| Formula | Symmetry | System | measured | Method | Calculated minimum vertical band gap [eV] |
|---|---|---|---|---|---|
| Cd₄SSeTe₂ | P3m1 | ε_[0001] = +1%, uniaxial | - | DFT-HSE06 | 0.673 |
| PbAl₂ZrO₆ | I4̄2m | - | - | HSE06@PBE | 4.189 |
| GaAlSb2 | R3m | at 3 GPa | - | GLLB-SC | 0.981 |
| CaTiO₃ (calcium titanium trioxide) | P4mm | with the lattice vectors of PbTiO₃ | unstrained CaTiO3 (orthorhombic perovskite, Pnma): smallest direct gap = 3.5 eV (Gamma-Gamma, approximate) | DFT-HSE06 | 4.488 |
| W₃MoS₆Se₂ | P3m1 | ε_[112̄0] = +3%, uniaxial | - | GFN1-xTB (tight binding) | 0.701 |
| Al4SbP3 | P-43m | on the lattice of Al4AsP3 | - | RPBE | 0.450 |
| zinc-blende GaAs | F-43m | - | band gap = 1.43 eV (sphalerite, at Γ) | PW91 | 0.432 |
| rock salt magnesium selenide | Fm3̄m | -1.2% isotropic strain within the (111) plane | unstrained MgSe (zinc blende, F-43m): band gap = 4.05 eV (300 K) | DFT-PBE | 2.443 |
| W₂MoS₃Se₃ | - | isolated sheet | - | PBE0@PBE | 2.886 |
| Ba₂ZrTiO₆ | Amm2 | with the lattice vectors of Pb₂ZrTiO₆ | - | DFT (LDA) | 3.080 |
| NbN | I41md | - | - | HSEsol | 1.111 |
| HfTi₃O₈ | Cmmm | ε_[010] = +1.5%, uniaxial | - | HSEsol | 3.559 |